Within DD-PBE0 on HSE06 geometries, the Hf-O pair (Hf_{Ga}–O_{i}) in beta-Ga2O3 [C2/m, #12] (charge 0, spin 1/2, on the Ga site with 6 O at a mean 2.00 Å, about C1 symmetry, nucleus: O with 2 Ga at 1.86 to 1.92 Å, 1 Hf at 2.05 Å and 1 O at 2.05 Å, 2.05 Å from the atom with the most spin) (remark: this charge is never the stable one) is found to have a ¹⁷O Fermi contact term of -53.3 MHz, a ¹⁷O anisotropic hfi parameter (A∥ − a)/2 of -46.2 MHz, a ¹⁷O quadrupolar coupling constant C_Q of -2.47 MHz and a ∫(ρ↑ − ρ↓) dV over the atom's Voronoi cell of 0.253 electrons. A surface Si atom (bonded to 3 N, and to C of the adsorbate; 0.2 Å below the adsorbate-free surface's top heavy atom) beside intact adsorbed Ru(EtCp)2 on pristine β-Si3N4(0001) (adsorbate coverage of 0.67 per nm²) was studied in r2SCAN on r2SCAN+rVV10 geometries (remark: the surface is metastable, as it has a lower form; partly dissociated, with a bond stretched by over 18%), where its ground-state q_Bader(Si) equals 2.98 e and its final-state partial charge on Si from Bader analysis, including the charge of the core hole equals 2.63 e.